formula, space group, system, method, remark, c [angstrom]
ordered TiW₀.₅Mo₀.₅Te₄, "P3m1, trigonal", "iodine dopant on a tellurium site (site 1 of 8), 1 in 24", rev-vdW-DF2, doubtful, 27.89